Simulation summary

Within vdW-DF, Fe₂PtPd (space group Pmmm) is found to have a density of states within about 0.2 eV of the Fermi energy of 0.632 states/eV per atom, a mean carrier speed at the Fermi energy of 4.444 10⁵ m/s, a spin polarization around the Fermi energy of -50.65 % and a highest spin magnetic moment among all atomic sites of 2.922 μ_B.
the B2 CoFe(110) surface (space group Pm3̄m) (4.0 Å thick layer) was studied in GGA-PBEsol, where its density of states within about 0.2 eV of the Fermi energy equals 0.789 states/eV per atom, its spin polarization around the Fermi energy equals -52.38 % and its highest spin magnetic moment among all atomic sites equals 2.786 μ_B.
the modified-fluorite RuO₂(001) surface (7.2 Å thick layer) was studied in GGA-PBEsol, where its density of states within about 0.2 eV of the Fermi energy equals 0.522 states/eV per atom.
Within GGA-PBE, a (100) slab of TaWGe₂Si₂ (thickness ≈ 8 Å, indices referred to the ordered cell) (remark: doubtful) is found to have a density of states within about 0.2 eV of the Fermi energy of 0.684 states/eV per atom.
the WTiO₄(100) surface (space group I4̄m2) (5.8 Å thick layer) was studied in WC, where its density of states within about 0.2 eV of the Fermi energy equals 0.395 states/eV per atom.
Cr3S4-type FeTi2S4 (space group C2/m) was studied in GGA-PBE, where its density of states within about 0.2 eV of the Fermi energy equals 0.640 states/eV per atom, its spin polarization around the Fermi energy equals -64.94 % and its highest spin magnetic moment among all atomic sites equals 2.440 μ_B.
A sheet of ZrSeTe (space group P3m1) (3 layers) was studied in LDA, where its density of states within about 0.2 eV of the Fermi energy equals 0.258 states/eV per atom.
the Zr₂InC MAX phase(112̄0) surface (space group P6₃/mmc) (6.7 Å thick layer) was studied in LDA, where its density of states within about 0.2 eV of the Fermi energy equals 0.790 states/eV per atom.
Within r²SCAN, the FeB-type TiB(001) surface (9.1 Å thick layer) is found to have a density of states within about 0.2 eV of the Fermi energy of 0.619 states/eV per atom.
The (10-10) surface of VN (space group P63/mmc) (4.8 Å film) was studied in RPBE, where its density of states within about 0.2 eV of the Fermi energy equals 0.941 states/eV per atom.
the ZrTaSi₄(110) surface (space group F222) (8.5 Å thick layer) was studied in GGA-PBEsol, where its density of states within about 0.2 eV of the Fermi energy equals 0.504 states/eV per atom.
A (100) film of NbAsP (about 8 Å thick (on the ordered crystal's own axes), with Ge for the outermost As) was studied in LDA, where its density of states within about 0.2 eV of the Fermi energy equals 0.505 states/eV per atom.
the ordered Sn₀.₅Ge₀.₅(010) surface (space group Imm2) (hydrogen-terminated film, 19.7 Å thick) was studied in GGA-PBEsol, where its density of states within about 0.2 eV of the Fermi energy equals 0.017 states/eV per atom.
Au3Zn (space group Pm-3m) was studied in LDA, where its density of states within about 0.2 eV of the Fermi energy equals 0.308 states/eV per atom and its mean carrier speed at the Fermi energy equals 10.44 10⁵ m/s.
The (10-10) surface of nickeline (NiAs) (space group P63/mmc) (15.6 Å film) was studied in LDA, where its density of states within about 0.2 eV of the Fermi energy equals 0.585 states/eV per atom.
The (100) surface of LiFeAs (space group P4/nmm) (9.3 Å film) was studied in LDA (remark: doubtful), where its density of states within about 0.2 eV of the Fermi energy equals 0.914 states/eV per atom.
The (100) surface of RhCuAl4 (space group I422) (11.9 Å film) was studied in GGA-PBEsol, where its density of states within about 0.2 eV of the Fermi energy equals 0.448 states/eV per atom.
Within r²SCAN, the Ti₂AlC MAX phase(112̄0) surface (space group P6₃/mmc) (6.1 Å thick layer) is found to have a density of states within about 0.2 eV of the Fermi energy of 0.674 states/eV per atom.
The (001) surface of MnP-type PtGe (space group Pnma) (12.1 Å film) was studied in optB88-vdW, where its density of states within about 0.2 eV of the Fermi energy equals 0.345 states/eV per atom.
the LaNiSi₂(001) surface (space group Cmcm) (8.2 Å thick layer) was studied in GGA-PBEsol, where its density of states within about 0.2 eV of the Fermi energy equals 0.631 states/eV per atom.
Within GGA-PBE, beta-Nb₂N is found to have a density of states within about 0.2 eV of the Fermi energy of 0.403 states/eV per atom.
PrScAgZn (space group P4mm) was studied in GGA-PBEsol, where its density of states within about 0.2 eV of the Fermi energy equals 2.628 states/eV per atom, its mean carrier speed at the Fermi energy equals 1.043 10⁵ m/s, its spin polarization around the Fermi energy equals 70.72 % and its highest spin magnetic moment among all atomic sites equals 2.119 μ_B.
Within vdW-DF2, the (110) surface of PtNiSi2 (space group P4mm) (6.9 Å film) is found to have a density of states within about 0.2 eV of the Fermi energy of 0.275 states/eV per atom.
Within r²SCAN, dhcp Co (space group P63/mmc) is found to have a density of states within about 0.2 eV of the Fermi energy of 0.681 states/eV per atom, a mean carrier speed at the Fermi energy of 4.018 10⁵ m/s, a spin polarization around the Fermi energy of -63.02 % and a highest spin magnetic moment among all atomic sites of 1.824 μ_B. In the lab, Co (phase not stated) shows an ordered moment of 1.71 μB (for Co, net of 3d and 4s parts, neutron diffraction).